Computed values

Rb2UNbO6 (Fm-3m) | r2SCAN+U | minimum niobium–oxygen bond distance d_min 2.01 angstrom | minimum uranium–oxygen bond distance d_min 2.18 angstrom | minimum rubidium–oxygen bond distance d_min 2.96 angstrom
Zr5Ni (Cm) | DFT (r2SCAN) | minimum zirconium–nickel bond distance d_min 2.62 angstrom | closest Zr–Zr contact distance 3.05 angstrom
Nb3Mo2Mn (Cmmm) | DFT (r2SCAN) | minimum niobium–manganese bond distance d_min 2.76 angstrom | minimum niobium–molybdenum bond distance d_min 2.76 angstrom
C18H10F4I2OS (P-1) | r2SCAN+rVV10 | minimum carbon–hydrogen bond distance d_min 1.08 angstrom | minimum carbon–fluorine bond distance d_min 1.33 angstrom | closest C–C contact distance 1.38 angstrom | minimum oxygen–sulfur bond distance d_min 1.51 angstrom | minimum carbon–iodine bond distance d_min 2.08 angstrom
Pu2ClF4 (R-3m) | DFT (r2SCAN) | minimum plutonium–fluorine bond distance d_min 2.40 angstrom | minimum chlorine–fluorine bond distance d_min 3.14 angstrom
SnGe2Se3 (P21/m) | r2SCAN+rVV10 | minimum germanium–selenium bond distance d_min 2.56 angstrom | minimum tin–selenium bond distance d_min 2.75 angstrom
PdGeRuO6 (P42nm) | DFT (r2SCAN) | minimum germanium–oxygen bond distance d_min 1.89 angstrom | minimum ruthenium–oxygen bond distance d_min 1.95 angstrom | minimum palladium–oxygen bond distance d_min 1.99 angstrom
Fr3NaBr4 (Cmmm) | r2SCAN+rVV10 | minimum sodium–bromine bond distance d_min 3.07 angstrom | minimum francium–bromine bond distance d_min 3.54 angstrom
Sr6MgAg (I4/mmm) | DFT (r2SCAN) | minimum strontium–silver bond distance d_min 3.52 angstrom | minimum strontium–magnesium bond distance d_min 3.52 angstrom | closest Sr–Sr contact distance 3.95 angstrom
NiSbSe4 (P2/m) | r2SCAN+rVV10 | minimum nickel–selenium bond distance d_min 2.44 angstrom | minimum antimony–selenium bond distance d_min 2.67 angstrom
Cs2Rb4BiSb (P-6m2) | r2SCAN+rVV10 | closest Rb–Rb contact distance 3.66 angstrom | minimum rubidium–antimony bond distance d_min 3.67 angstrom | minimum rubidium–bismuth bond distance d_min 3.72 angstrom | minimum cesium–bismuth bond distance d_min 3.79 angstrom | minimum cesium–antimony bond distance d_min 3.79 angstrom
Sr2ZrOsO6 (C2/m) | DFT (r2SCAN) | minimum osmium–oxygen bond distance d_min 1.99 angstrom | minimum zirconium–oxygen bond distance d_min 2.08 angstrom | minimum strontium–oxygen bond distance d_min 2.57 angstrom
Ba7Rh(BO3)6 (R-3) | DFT (r2SCAN) | minimum boron–oxygen bond distance d_min 1.36 angstrom | minimum rhodium–oxygen bond distance d_min 2.03 angstrom | minimum barium–oxygen bond distance d_min 2.64 angstrom
Ru2PtAl3 (P4/mmm) | DFT (r2SCAN) | minimum ruthenium–aluminum bond distance d_min 2.53 angstrom | minimum platinum–aluminum bond distance d_min 2.67 angstrom
Hf5Mn7 (P-3m1) | DFT (r2SCAN) | closest Mn–Mn contact distance 2.51 angstrom | minimum hafnium–manganese bond distance d_min 2.71 angstrom | closest Hf–Hf contact distance 3.07 angstrom
Sr6Rh2Sn (Immm) | DFT (r2SCAN) | closest Rh–Rh contact distance 2.56 angstrom | minimum strontium–rhodium bond distance d_min 3.07 angstrom | minimum strontium–tin bond distance d_min 3.38 angstrom
Ba4SbAs2 (I-42d) | r2SCAN+rVV10 | minimum barium–arsenic bond distance d_min 3.30 angstrom | minimum barium–antimony bond distance d_min 3.44 angstrom
Dy5Pd2In4 (Pbam) | DFT (r2SCAN) | minimum dysprosium–palladium bond distance d_min 2.83 angstrom | minimum palladium–indium bond distance d_min 2.93 angstrom | minimum dysprosium–indium bond distance d_min 3.20 angstrom
In3ZrCl7 (Cm) | r2SCAN+rVV10 | minimum zirconium–chlorine bond distance d_min 2.46 angstrom | minimum indium–chlorine bond distance d_min 2.74 angstrom
Cs5FeO4 (P21/c) | r2SCAN+U+rVV10 | minimum iron–oxygen bond distance d_min 1.90 angstrom | minimum cesium–oxygen bond distance d_min 2.75 angstrom
Nb4MoS8 (P63/mmc) | DFT (r2SCAN) | minimum niobium–sulfur bond distance d_min 2.45 angstrom | minimum molybdenum–sulfur bond distance d_min 2.47 angstrom
LiPuSn2Se4 (P2/m) | r2SCAN+rVV10 | minimum lithium–selenium bond distance d_min 2.86 angstrom | minimum plutonium–selenium bond distance d_min 2.89 angstrom | minimum tin–selenium bond distance d_min 2.99 angstrom
Ca2Sc3Sb4 (P21/c) | r2SCAN+rVV10 | minimum scandium–antimony bond distance d_min 2.90 angstrom | minimum calcium–antimony bond distance d_min 3.03 angstrom
Al5Se8 (F-43m) | DFT (r2SCAN) | minimum aluminum–selenium bond distance d_min 2.42 angstrom
Hg3VTe2F6 (C2/m) | r2SCAN+U | minimum vanadium–fluorine bond distance d_min 1.85 angstrom | minimum mercury–tellurium bond distance d_min 2.66 angstrom
Ba3Cu2Zn2As4 (P-3m1) | r2SCAN+rVV10 | minimum copper–arsenic bond distance d_min 2.48 angstrom | minimum zinc–arsenic bond distance d_min 2.57 angstrom | minimum barium–arsenic bond distance d_min 3.27 angstrom
Fe6O7F5 (Pm) | r2SCAN+U | minimum iron–oxygen bond distance d_min 1.86 angstrom | minimum iron–fluorine bond distance d_min 2.01 angstrom
Rb2Tm2NpS6 (C2/m) | r2SCAN+rVV10 | minimum neptunium–sulfur bond distance d_min 2.70 angstrom | minimum thulium–sulfur bond distance d_min 2.70 angstrom | minimum rubidium–sulfur bond distance d_min 3.32 angstrom
Na6NiCl8 (Fm-3m) | r2SCAN+U | minimum nickel–chlorine bond distance d_min 2.46 angstrom | minimum sodium–chlorine bond distance d_min 2.78 angstrom
Zr2Ta2C3 (C2/m) | DFT (r2SCAN) | minimum tantalum–carbon bond distance d_min 2.16 angstrom | minimum zirconium–carbon bond distance d_min 2.30 angstrom
monoclinic GeO2 (P21/c) | DFT (r2SCAN) | minimum germanium–oxygen bond distance d_min 1.86 angstrom
Ba2ZrTaO6 (Fm-3m) | DFT (r2SCAN) | minimum tantalum–oxygen bond distance d_min 2.02 angstrom | minimum zirconium–oxygen bond distance d_min 2.13 angstrom | minimum barium–oxygen bond distance d_min 2.93 angstrom